Computed values

At the HSE06 level, a substitutional Mn impurity at the Ga site complexed with an interstitial Be atom in wurtzite GaN (charge +1, spin 5/2, about Cs symmetry, nucleus: Ga with 4 N at 1.88 to 2.03 Å and 1 Be at 2.27 Å, 3.6 Å from the atom with the most spin, mean of 2 alike) shows a ⁶⁹Ga quadrupole coupling constant of 38.4 MHz, an EFG asymmetry parameter η of 0.76, a Voronoi spin population of the atom of 0.007 electrons, a local s-channel spin population (PAW-sphere projection) of 0.002 electrons, a p-projected spin magnetization within the atom's PAW sphere of 0.003 electrons and a d-orbital spin population in the atom's PAW sphere of 0.002 electrons.
According to PBEsol on HSE06 geometries, a substitutional Be impurity at the Ga site complexed with a substitutional Sn impurity at the Ga site in β-Ga2O3 (charge +1, spin 1/2, on the Ga site with 4 O at a mean 1.84 Å and the Ga site with 6 O at a mean 2.00 Å, about Cs symmetry, nucleus: Ga with 4 O at 1.83 to 1.88 Å, 4.39 Å from the atom with the most spin) has a ⁶⁹Ga quadrupole coupling constant of 17.0 MHz and a Voronoi spin population of the atom of 0.000 electrons.
According to HSE06, a substitutional Li impurity at the Zn site complexed with a substitutional Mg impurity at the Zn site in InGaZnO4 (P2/m) (Ga and Zn ordered in rows, charge +1, spin 1, about Cs symmetry, nucleus: Ga with 5 O at 1.87 to 2.12 Å, 1.92 Å from the atom with the most spin, mean of 2 alike) has a ⁶⁹Ga quadrupole coupling constant of 12.9 MHz, an EFG asymmetry parameter η of 0.85, a Voronoi spin population of the atom of -0.011 electrons, a local s-channel spin population (PAW-sphere projection) of -0.005 electrons and a p-projected spin magnetization within the atom's PAW sphere of -0.010 electrons.
At the r2SCAN on HSE06 geometries level, a substitutional Ga impurity at the Zr site complexed with a substitutional N impurity at the O site in monoclinic ZrO2 (charge -1, spin 1/2, on the O site with 3 Zr at a mean 2.09 Å, about C1 symmetry, nucleus: Ga with 5 O at 1.93 to 2.16 Å and 1 N at 1.98 Å, part of the defect, 1.98 Å from the atom with the most spin) (remark: this charge is never the stable one) shows a ⁶⁹Ga quadrupole coupling constant of -17.5 MHz and a Voronoi spin population of the atom of -0.007 electrons.
According to DD-PBE0 on HSE06 geometries, a substitutional Ga impurity at the Sn site complexed with a substitutional Ta impurity at the Sn site in rutile SnO2 (P4_2/mnm) (charge +1, spin 1/2, about Cs symmetry, nucleus: Ga with 5 O at 1.94 to 2.16 Å, part of the defect, 2.16 Å from the atom with the most spin) has a ⁶⁹Ga quadrupole coupling constant of 24.2 MHz and a Voronoi spin population of the atom of -0.007 electrons.
At the DD-PBE0 on HSE06 geometries level, a substitutional Ag impurity at the Zn site complexed with a substitutional Ga impurity at the Zn site in wurtzite ZnO (P6_3mc) (charge +1, spin 1/2, about C1 symmetry, nucleus: Ga with 4 O at 1.83 to 1.87 Å, part of the defect, 3.53 Å from the atom with the most spin) shows a ⁶⁹Ga quadrupole coupling constant of -11.5 MHz and a Voronoi spin population of the atom of 0.000 electrons.